Computed values

Compound	System	Functional	Remark	Removal energy (at the easiest site found, with any ligands taken from the surface) [eV]
clean SrO-terminated tetragonal SrTiO3(001) surface after substitution of 9.9 O nm⁻² by 2 F each	removal of one surface atom as TiF4(g), surface area of 1.21 nm² per cell	r2SCAN+rVV10	not checked against measurements; a rebuilt layer, which a real surface needn't reach; an upper bound	4.93